BAs (F-43m) with O on 3.12% of the As sites (1.1×10²¹ cm⁻³), periodic array of neutral dopants, at the undoped r2SCAN lattice, site symmetry mm2, no spin-orbit coupling by TASK on r2SCAN geometries (remark: not checked against measurements; another form is close in energy, and other methods may prefer it) → calculated centroid of the lowest majority-spin in-gap impurity band above the VBM 0.28 eV, calculated minimum energy of the lowest spin-majority impurity band in the band gap, measured from the valence band maximum 0.10 eV, calculated upper edge of the lowest majority-spin in-gap impurity band above the VBM 0.43 eV, occupancy of the lowest majority-spin impurity band in the band gap 100 %, oxygen share of the lowest majority-spin impurity-derived band in the band gap 5 %, O-neighbor share of the lowest majority-spin in-gap impurity band 44 %